Simulation summary

Task: estimate the r2SCAN+rVV10 result for the reaction Mo(C6H6)2 → C12H11Mo* + H* (by C-H scission) at a full inhibitor layer of acetylacetone (enol) (bound by Hacac → C5H7O2* + ½ H2; 3.3 per nm²) on bare Mo(110) surface (1.54 nm² cell) (remark: a spectator ligand has slipped on or left its metal).
Answer: Bader charge on the reacting Mo atom in the transition state 0.28 e, Bader charge on the reacting C atom in the transition state -0.35 e and Bader charge on the reacting H atom in the transition state -0.12 e

Task: estimate the r2SCAN+rVV10 result for the ligand transfer O* + Htfac → O-H* + tfac* (tfac = trifluoroacetylacetonate), which hands tfac to a top Mo atom (originally bonded to 6 O) on bare α-MoO3(010) (1.29 nm² cell) (remark: the slab may be too thin).
Answer: Bader charge on the reacting Mo atom in the transition state 2.80 e and Bader charge on the reacting H atom in the transition state 0.64 e

Task: estimate the r2SCAN+rVV10 result for the reaction MoOCl4 → MoOCl3* + Cl* at a full inhibitor layer of aniline (bound by aniline → C6H6N* + ½ H2; 2.0 per nm²), less one molecule per cell, on bare W(110) surface (1.48 nm² cell).
Answer: Bader charge on the reacting Mo atom in the transition state 1.11 e and Bader charge on the reacting Cl atom in the transition state -0.62 e

Task: estimate the r2SCAN+rVV10 result for the reaction O-H* + MoCl5 → O-MoCl4* + HCl at a full inhibitor layer of butyltrihydroxysilane (bound by Si(nBu)(OH)3 + H* → SiC4H11O2* + H2O; 2.8 per nm²), less one molecule per cell, on amorphous SiO2 with 4.1 OH/nm² (1.45 nm² cell) (remark: one patch of a glass that a learned potential made; the slab has a lower form).
Answer: Bader charge on the reacting Mo atom in the transition state 2.25 e and Bader charge on the reacting Cl atom in the transition state -0.60 e